DFT results

PBE0-D3(BJ)//ωB97X-D3(BJ) predicts that the gas-phase EI fragmentation pathway RuCl2(CO)2 + e⁻ → RuCl(CO)2 + Cl⁺ + 2e⁻ (remark: not checked against measurements) has a thermochemical threshold at 0 K of 15.81 eV.